Calculated properties

oxidative addition reaction Co(CH₂CHCH₂)(CO)₂ + CH₃OH → CoH(CH₂CHCH₂)(CH₃O)(CO)₂ in the gas phase by ωB97X-D3(BJ) (remark: a species has a lower, rearranged form; the path may end in a higher isomer of the product) => Hirshfeld charge at the Co center of the product 0.07 e